DFT results

With r²SCAN, we obtain for CoAl2Si2 (100) [C2/m] (outermost layer 2 Al, subsurface Si) an outer atoms move out from slab middle (Al) of 0.02 Å. With r²SCAN, we obtain for Mg2VRh5B2 (110) [P4/mbm] (outermost layer half a layer of V, subsurface MgRh2) an outer atoms move out from slab middle (V) of -0.01 Å. With r²SCAN, we obtain for the (001) surface of ZrTa2N [P4/nmm] (ending in ZrN over Ta) an outer atoms move out from slab middle (N) of 0.06 Å and an outer atoms move out from slab middle (Zr) of -0.15 Å. With r²SCAN, we obtain for Zr5CuBi3 (10-10) [P6_3/mcm] (outermost layer Bi, subsurface Zr) an outer atoms move out from slab middle (Bi) of 0.18 Å.